crystal & symmetry & case & theory & WF [eV] \\
\hline
Ca1 Pt1 Si1 & P213 & (001) surface, 9.5 Å thick film & r²SCAN & 3.80 \\